Within r²SCAN, Sr2InRuO6 in C2/m is found to have a size of the In NMR quadrupolar coupling C$_{Q}$ of 21.6 MHz, a position of the highest-frequency peak in the indium NQR spectrum of 3.47 MHz, a principal component of the electric field gradient at the ruthenium site of 0.49 ×10²¹ V/m², an asymmetry parameter η of the Ru EFG tensor of 0.74, a size of the Ru NMR quadrupolar coupling C$_{Q}$ of 5.41 MHz and a position of the highest-frequency peak in the ruthenium NQR spectrum of 1.50 MHz.
Within r2SCAN+rVV10 shifted to the HSE06 gap, ReK$_{2}$I$_{2}$Br$_{4}$ in No. 12 is found to have a calculated E$_{onset}$ − E$_{g}$ of 0.15 eV, a direct absorption edge (α = 10 μm⁻¹) of 2.84 eV, an α$_{dir}$(589 nm) of 0.00 per μm and a η$_{max}$ of an ideal 0.5 μm thick solar cell (direct transitions only) of 7.1 %.
Ir$_{4}$FeY$_{2}$P$_{3}$ in No. 115 was studied in r²SCAN, where its principal component of the electric field gradient at the yttrium site equals -3.45 ×10²¹ V/m², its asymmetry parameter η of the Y EFG tensor equals 0.28, its principal component of the electric field gradient at the iron site equals -5.30 ×10²¹ V/m² and its asymmetry parameter η of the Fe EFG tensor equals 0.00.
MoSbOF$_{9}$ in No. 14 was studied in HSE, where its calculated bandgap energy equals 5.68 eV.